Computed values

formula; case; theory; remark; result
4H-silicon carbide; Si-site Sc, 4H polytype, charge 0, spin 1/2, on the quasi-cubic site of Si, about Cs symmetry, nucleus: C with 3 Si at 1.86 to 1.88 Å and 1 Sc at 2.16 Å, with the most spin; r²SCAN on HSE06 geometries; in a test radical the isotropic part was over 25% off the all-electron value; "A_iso(¹³C) 78.2 MHz; b(¹³C) (where A∥ = a + 2b) 46.4 MHz"
cubic diamond (carbon); substitutional Se impurity, charge -1, spin 1/2, about Cs symmetry, nucleus: C with 4 C at 1.51 to 1.55 Å, 3.78 Å from the atom with the most spin, mean of 2 alike; PBEsol on HSE06 geometries; "this charge is never the stable one; probably depends on the cell's size"; "A_iso(¹³C) 23.3 MHz; b(¹³C) (where A∥ = a + 2b) 0.85 MHz; net spin within the atom's Voronoi cell 0.011 electrons"